Calculations on the reaction Mo(cht)(CO)2* + H2 → MoH(CO)2(cht·H)* (and then MoC9H10O2 leaves to the gas) on Si(100)-(2×1), with one H on each dimer atom, carrying the product of Mo(cht)(CO)3 → Mo(cht)(CO)2* + CO (surface cell area 1.18 nm², p = 10 Pa) with transition-state theory on r2SCAN+rVV10 (remark: not checked against measurements; an upper limit; with estimated vibrations) yield a log₁₀ of the net reaction rate per surface site (s⁻¹) at 150 °C, side reactions ignored of -9.8, a log₁₀ of the net reaction rate per surface site (s⁻¹) at 250 °C, side reactions ignored of -7.2, a log₁₀ of the net reaction rate per surface site (s⁻¹) at 350 °C, side reactions ignored of -5.4 and a log₁₀ of the net reaction rate per surface site (s⁻¹) at 450 °C, side reactions ignored of -4.1.

Calculations on bis(cyclopentadienyl)ruthenium adsorbed on a-Si<sub>3</sub>N<sub>4</sub> with 4.3 F/nm² and 4.3 NH/nm² (surface cell area 1.16 nm², p = 10 Pa) with transition-state theory on optB88-vdW//r2SCAN+rVV10 (remark: not checked against measurements; one patch of a glass that a learned potential made; the slab has a lower form) yield a log10 of the equilibrium fractional coverage by the intact molecule at 250 °C, ignoring reactions of -5.9.

With transition-state theory on rev-vdW-DF2//r2SCAN+rVV10, we obtain for the reaction HfCl4 → HfCl3* + Cl* at a full inhibitor layer of 1,3-diisopropylimidazol-2-ylidene (bound by IiPr → C9H15N2* + ½ H2; 1.9 per nm²), less one molecule per cell, on clean Ru(0001) surface (surface cell area 1.57 nm², p = 10 Pa) (remark: not checked against measurements; with estimated vibrations) an Arrhenius E<sub>a</sub> of the reaction from the adsorbed state at 250 °C of 0.13 eV, a log10 of the rate constant from the adsorbed state in s⁻¹ at 250 °C of 11.8, a log10 of the rate constant of the reverse reaction in s⁻¹ at 250 °C of 11.8 and a log₁₀ of the forward reaction rate per surface site (s⁻¹) at 250 °C, back reaction ignored of 4.1.

Calculations on HfCl4 adsorbed on a full inhibitor layer of (dimethylamino)trimethylsilane (bound by SiMe3(NMe2) + H* → SiC3H9* + C2H7N; 3.3 per nm²) on Si<sub>0.5</sub>Ge<sub>0.5</sub>(100) surface with each dimer's Si bearing OH and its Ge bearing H, on alternate sides of the dimer row (1.22 nm² surface unit cell) with optB88-vdW//r2SCAN+rVV10 (remark: not checked against measurements; one random arrangement of the alloy) yield an adsorption energy for molecular (undissociated) adsorption, negative if favourable of -0.47 eV.

Calculations on (cyclopentadienyl)trimethoxohafnium adsorbed on a full inhibitor layer of acetylacetone (enol) (bound by Hacac → C5H7O2* + ½ H2; 2.7 per nm²), less one molecule per cell, on clean Cu(111) surface (1.48 nm² surface unit cell) with transition-state theory on r2SCAN+rVV10 (remark: not checked against measurements; the inhibitors move aside, over an unknown barrier; with estimated vibrations) yield an E<sub>a</sub>(molecular desorption, 250 °C) in the Arrhenius rate law of 0.90 eV, a log10 of the frequency factor for molecular desorption in s⁻¹ at 250 °C of 20.9, a lg(k<sub>des</sub>/s⁻¹), molecular desorption, T = 150 °C of 10.2 and a lg(k<sub>des</sub>/s⁻¹), molecular desorption, T = 250 °C of 12.2.

With transition-state theory on optB88-vdW//r2SCAN+rVV10, we obtain for the reaction O-H* + Ru(acac)2(CO)2 → O-Ru(acac)(CO)2* + Hacac (Ru(acac)2(CO)2 = bis(acetylacetonato)dicarbonylruthenium) at a full inhibitor layer of acetic acid (bound by AcOH + OH* → C2H3O2* + H2O; 0.7 per nm²) on methylated amorphous SiO2 (a model of SiOCH), with 2.8 Si-CH3 and 1.4 OH per nm² (1.45 nm² cell, gas at 10 Pa) (remark: not checked against measurements; crowded by its periodic images; from a constrained structure, not a true saddle; one patch of a glass that a learned potential made; the slab may have a lower form; the top may be a constrained point on the way into the layer; with estimated vibrations) an Arrhenius E<sub>a</sub> of the reaction from the adsorbed state at 250 °C of 2.00 eV and a log10 of the rate constant from the adsorbed state in s⁻¹ at 250 °C of -7.6.

With optB88-vdW//r2SCAN+rVV10, we obtain for the reaction Mo(PhEt)* + H2 → Mo(H2)* + PhEt (with the co-reactant's H-H bond parted) on AlN(0001), with NH2 on three in four of the top Al atoms and NH3 on the rest, carrying the product of Mo(PhEt)2 → Mo(PhEt)* + PhEt (1.00 nm² surface unit cell) (remark: not checked against measurements; a lower path may exist; from a constrained structure, not a true saddle; its electronic state is in doubt; the polar slab has an unscreened field; the precursor's own reaction is doubtful) an activation energy from the adsorbed state of 1.18 eV and a transition-state level, with the zero of energy at the separated reactants of 1.07 eV.

Calculations on tris(acetylacetonato)ruthenium adsorbed on bare Pt(111) (1.67 nm² cell) with rev-vdW-DF2//r2SCAN+rVV10 (remark: this method missed its lab check on desorption; its electronic state is in doubt; the adsorbed molecule has a nearly broken bond) yield an adsorption energy for molecular (undissociated) adsorption, negative if favourable of -2.26 eV.

With optB88-vdW//r2SCAN+rVV10, we obtain for the reaction Hf(NMe2)4 → Hf(NMe2)3* + NMe2* (Hf(NMe2)4 = tetrakis(dimethylamido)hafnium) at a full inhibitor layer of butanethiol (bound by BuSH → C4H9S* + H*; 0.8 per nm²) on bare amorphous HfO<sub>2</sub> surface (1.19 nm² surface unit cell) (remark: not checked against measurements; an unconfirmed saddle; one patch of a glass that a learned potential made) a transition-state level, with the zero of energy at the separated reactants of -1.97 eV, an activation energy from the adsorbed state of 1.12 eV and a transition-state destabilization by the inhibitor (positive if raised), inhibited minus uninhibited surface at their respective best sites of 1.37 eV.

Calculations on the initial uptake of bis(ethylcyclopentadienyl)ruthenium with no inhibitor on bare Ru(0001) vs. amorphous Si<sub>3</sub>N<sub>4</sub> with 4.3 F and 4.3 NH per nm² (precursor supplied at 10 Pa) with transition-state theory on optB88-vdW//r2SCAN+rVV10 (no better than guessing on published processes) (remark: r2SCAN+rVV10 missed its lab check on sticking probabilities; first steps on ideal surfaces, not a film's selectivity; one patch of a glass that a learned potential made; the limits are for a further step that takes 1 s or no time; the slab has a lower form; this approach missed its lab check on selectivity; uptake on Ru(0001) may be too high) yield a lower bound of the common logarithm of the ratio of the uptake rate on Ru(0001) to that on fluorinated Si<sub>3</sub>N<sub>4</sub> at 150 °C of 20.5 and an upper limit of log₁₀ of R(Ru(0001))/R(F-passivated Si<sub>3</sub>N<sub>4</sub>) at T = 150 °C of 23.3.

Calculations on the initial uptake of MoOCl4 with no inhibitor on TiN(111), with a full layer of NH in the places of the next N versus amorphous SiO2 with 4.1 OH per nm² (precursor supplied at 10 Pa) with transition-state theory on rev-vdW-DF2//r2SCAN+rVV10 (no better than guessing on published processes) (remark: this method missed its lab check on sticking probabilities; first steps on ideal surfaces, not a film's selectivity; one patch of a glass that a learned potential made; the slab has a lower form; this approach missed its lab check on selectivity; uptake on NH-covered TiN may be too high) yield a log10 uptake-rate selectivity of NH-covered TiN over SiO<sub>2</sub> at 250 °C of 2.3 and a log10 uptake-rate selectivity of NH-covered TiN over SiO<sub>2</sub> at 400 °C of 2.9.

With transition-state theory on ωB97M-V//r2SCAN+rVV10, we obtain for the reaction C10H23OSi* + H2 → C10H24OSi + H* at a full inhibitor layer of (dimethylamino)dimethyl(octyl)silane (bound by SiMe2(nOct)(NMe2) + H* → SiC10H23* + C2H7N; 2.7 per nm²) on OH-terminated amorphous Al<sub>2</sub>O<sub>3</sub> (7.2 OH nm⁻²) (surface cell area 1.11 nm², p = 10 Pa) (remark: r2SCAN+rVV10 missed its lab check on layers' densities and losses; crowded by its periodic images; includes a surface proton's move; one patch of a glass that a learned potential made; the loss may only thin the layer; the slab has a lower form) a log₁₀ of the net reaction rate per surface site (s⁻¹) at 150 °C, side reactions ignored of -22.8, a log₁₀ of the net reaction rate per surface site (s⁻¹) at 250 °C, side reactions ignored of -16.3, a log₁₀ of the net reaction rate per surface site (s⁻¹) at 350 °C, side reactions ignored of -12.2 and a log₁₀ of the net reaction rate per surface site (s⁻¹) at 450 °C, side reactions ignored of -9.9.